Computed values

1. corundum (Al₂O₃), Y_{Al}–C_{Al} pair, charge +2, spin 1/2, about C1 symmetry, nucleus: O with 2 Al at 1.76 to 1.81 Å and 1 Y at 2.02 Å, 2.39 Å from the atom with the most spin: HSE06 ¹⁷O A_iso -14.8 MHz, anisotropic part b of the ¹⁷O hyperfine interaction (A∥ = a_iso + 2b) -11.7 MHz, ¹⁷O quadrupole coupling constant -2.07 MHz, EFG asymmetry parameter η 0.65, N↑ − N↓ in the atom's Voronoi cell 0.067 electrons, atomic s spin population ρs (PAW sphere) 0.002 electrons